Simulation summary

HSE predicts that Be2TeS [I-42d] has a ΔEf of -0.78 eV atom⁻¹. r²SCAN predicts that CuNiSb₂ [P3̄m1, no. 164] has a ΔEf of -0.13 eV atom⁻¹. r2SCAN+rVV10 gives MgGaAlTe4 [I-4] a ΔEf of -0.63 eV atom⁻¹. r²SCAN predicts that Zr3V3N [Fd-3m] has a ΔEf of -0.58 eV atom⁻¹.